DFT results

formula, case, method, remark, isotropic part of the ⁴⁷Ti hyperfine tensor [MHz], ⁴⁷Ti anisotropic hyperfine coupling b (A∥ = a + 2b) [MHz]
rutile (titanium dioxide), "Ni incorporated on the Ti sublattice, charge +1, spin 1/2, about C1 symmetry, nucleus: Ti with 6 O at 1.80 to 2.19 Å, 2.19 Å from the atom with the most spin", r²SCAN on HSE06 geometries, hardly checked against measurements for such a metal; this charge is never the stable one; the ground state is unsure; in a test radical the isotropic part was over 25% off the all-electron value, 3.26, 0.19